{"formula": "Na2SO3", "sg": "#147", "xc": "DFT (r2SCAN)", "rms displacement along one axis at 0 K (Na) [Å]": 0.069, "rms displacement along one axis at 0 K (S) [Å]": 0.048, "rms displacement along one axis at 0 K (O) [Å]": 0.071}
{"formula": "Sr3YCoO6", "sg": "R-3c", "xc": "r2SCAN+U", "rms displacement along one axis at 0 K (Sr) [Å]": 0.038, "rms displacement along one axis at 0 K (Y) [Å]": 0.033, "rms displacement along one axis at 0 K (Co) [Å]": 0.034, "rms displacement along one axis at 0 K (O) [Å]": 0.055}